Within TASK, Rb2MgSiTe4 (space group I-42m) is found to have an effective mass of electrons of 0.54 m_0.